First-principles data

Crystal	Space group	System	Functional	Calculated VBM–CBM gap [eV]
Ir2Co3PtAl2	Pmmm	+1% biaxial strain in the (001) plane, other dimensions held	PBEsol	0.00